Simulation summary

MgBe2S3 in Cc, no. 9 by hybrid DFT (HSE06) -> theoretical lowest direct bandgap 4.36 eV, calculated density 2.29 g/cm^3, energy relative to competing phases 64 meV atom⁻¹
Pr2O2(CO3) in Fmm2, no. 42 by hybrid DFT (HSE06) (remark: 4f levels left out) -> theoretical lowest direct bandgap 5.90 eV, theoretical band gap including spin-orbit coupling 5.86 eV
β-VTeO4 by r2SCAN+U -> theoretical lowest direct bandgap 2.19 eV
Tl3NbS4 in I-43m, no. 217 by DFT (r2SCAN) -> theoretical lowest direct bandgap 2.73 eV [expt.: band gap 2.58 eV]
ordered Cd0.2Zn0.8O in I-4m2, no. 119 by hybrid DFT (HSE06) -> theoretical lowest direct bandgap 1.89 eV, theoretical band gap including spin-orbit coupling 1.88 eV
Y3VO6 in Ibca by hybrid DFT (HSE06) -> theoretical lowest direct bandgap 2.92 eV
CsAcNb2O7 in P4/mmm, no. 123 by hybrid DFT (HSE06) -> theoretical lowest direct bandgap 3.37 eV, calculated density 6.21 g/cm^3, energy relative to competing phases -3 meV atom⁻¹
In2Ga3As3S3 in P31m, no. 157 by hybrid DFT (HSE06) -> theoretical lowest direct bandgap 1.63 eV